First-principles data

At the r²SCAN with HSE06 band edges level, NiSi2 on Si(001), with segregated Au (remark: this method failed its lab check) shows an n-SBH of 0.50 eV and a p-SBH of 0.62 eV. According to r²SCAN+rVV10, a GeSb2Te4(0001) [R-3m]/LaAlO3(110) [Pm-3m] stack has a work of separation of 0.38 J/m², a d_min (film–substrate) of 3.19 Å and an interfacial dipole of -0.16 eV. At the r²SCAN+rVV10 level, Pnma YF3(010) on F-43m ZnS(110) shows a work of separation of 0.25 J/m², a d_min (film–substrate) of 2.12 Å and an interfacial dipole of -0.15 eV. At the r²SCAN+rVV10 level, an Ir3Si4(100) [Pnma]/C(100) [Fd-3m] stack shows a d_min (film–substrate) of 1.82 Å. According to r²SCAN+rVV10, an YCu5(10-10) [P6/mmm]/CaCO3(10-14) [R-3c] stack has a d_min (film–substrate) of 2.29 Å and an interfacial dipole of 0.31 eV. At the r²SCAN+rVV10 with HSE06 band edges level, Zr2Si(101) [I4/mcm]/Te2SO7(010) [Pmn21] (remark: this method failed a lab check: a barrier's change between two metals on one substrate) shows an n-SBH of 1.78 eV and a p-SBH of 3.05 eV. At the r²SCAN+rVV10 level, Pnma MoO3(100) on Pnnm FeSe2(101) shows a work of separation of 0.35 J/m², a d_min (film–substrate) of 2.89 Å and an interfacial dipole of 2.00 eV. According to r²SCAN+rVV10, a NbN(10-10) [P-6m2]/CaS(100) [Fm-3m] stack has a d_min (film–substrate) of 2.99 Å and an interfacial dipole of 0.54 eV. According to r²SCAN+rVV10, the Ag(001)/rutile-structured SnO2(100) interface has a film–substrate separation of 1.97 Å. At the r²SCAN+rVV10 level, a TiH2(101) [I4/mmm]/Bi2Te2S(0001) [R-3m] stack (remark: this method failed a lab check: work of separation) shows a work of separation of 0.50 J/m². At the dielectric-dependent PBE0 level, a-Al0.8Si0.2O1.37N0.15 on top of GaAs (remark: a learned potential made the glass; this method failed its lab check) shows a calculated insulator band gap of 7.020 eV. At the r²SCAN+rVV10 level, a CaSe(100) [Fm-3m]/PbSe(100) [Fm-3m] stack shows a work of separation of 0.93 J/m², a d_min (film–substrate) of 2.95 Å and an interfacial dipole of -0.48 eV. At the r²SCAN with HSE06 band edges level, the V3Si–CdSe(000-1) interface (remark: this method failed a lab check: a barrier's change between two contacts on one III–V crystal; this method failed a lab check: a barrier's change between two nitrides or other such compounds on Si or Ge) shows an n-SBH of 0.02 eV and a p-SBH of 1.40 eV. According to r²SCAN+rVV10 with HSE06 band edges, P42/mmc PtS(101) on P41212 SiO2(001) has a valence-band offset (PtS minus SiO2) of 3.51 eV and a conduction-band offset (PtS minus SiO2) of -2.47 eV. According to r²SCAN+rVV10, a LaZn5(11-21) [P6/mmm]/ZrN(100) [Fm-3m] stack has a work of separation of 1.59 J/m², a d_min (film–substrate) of 2.11 Å and a contact potential difference V_CPD of 1.73 eV. At the a dielectric-dependent hybrid+SOC level, β-Al0.25Ga1.75O3/β-AlGaO3 on β-AlGaO3(001) shows a conduction-band offset (β-AlGaO3 minus β-Al0.25Ga1.75O3) of 0.786 eV, a calculated band gap of β-Al0.25Ga1.75O3 of 5.453 eV and a calculated band gap of β-AlGaO3 of 6.349 eV.